Simulation summary

* interstitial B at the coincidence interface of tetragonal WSi2(110) with Ti-terminated TiN(111), one solute atom per 0.71 nm², matched at 4:9 surface cells, rotated by 0.2°, TiN strained by 1.2% and 0.4%: r²SCAN (remark: not checked against measurements; an idealized interface, with no sites tried inside the TiN; the conductor would break within itself first) bulk-to-free-surface segregation energy of an interstitial solute, bulk WSi2 to WSi2 fracture surface (negative ⇒ segregation favoured) -2.86 eV
* interstitial B at the tetragonal WSi2(110)/Si-terminated 3C-SiC(111) coincidence interface, one solute atom per 0.71 nm², matched at 4:9 surface cells, rotated by 0.2°, SiC strained by -1.7% and -2.5%: r²SCAN (remark: not checked against measurements; an idealized interface, with no sites tried inside the SiC; includes a transfer of charge that parted faces wouldn't have) free surface segregation energy, bulk WSi2 interstitial site → SiC fracture surface (negative when surface-bound) -3.86 eV